Computed values

We ran the Bethe-Salpeter equation (on r2SCAN's bands) on Ge2Si2O7 (space group C2/c) (gap: HSE06) and found that its lowest singlet exciton binding energy from the Bethe–Salpeter equation is 1.056 eV, its energy separation from S_1 to the first bright excitonic state is 0.000 meV, its energy spacing from the lowest singlet exciton (S_1) to the first nondark one is 0.000 meV, its first bright exciton's total oscillator strength is 3.70 per nm³, its oscillator strength of the first bright exciton along its strongest polarization direction is 11.1 per nm³ and its singlet–triplet exchange splitting of the lowest exciton is 1192.7 meV.